First-principles data

* α-cristobalite SiO$_2$(101) with 4.9 Q³ silanols/nm², C atom (bonded to 3 H and C; one of 6 alike) of intact adsorbed Ga(iPr)3, surface coverage 0.61 nm⁻²: r2SCAN ΔSCF on r2SCAN+rVV10 geometries (remark: its lab check passed, but had no case like this) BE(C 1s) relative to E$_{vac}$ of the surface prior to adsorption (single-line experimental calibration) 289.38 eV
* T-phase (P42/nmc) HfO$_2$ (112) film with 8 layers of metal ions and vacuum on both sides, planes indexed in a 3.6 Å × 3.6 Å × 5.2 Å cell, 3 O → 2 N exchanges at a coverage of 1 per 36 Å² cell on each face: HSE06 on r2SCAN+rVV10 geometries (remark: not checked against measurements; it may have no barrier to the lower form; only metastable; the k-mesh can miss a band edge) depth of the bulk conduction band minimum below the mean vacuum level of the two faces 0.69 eV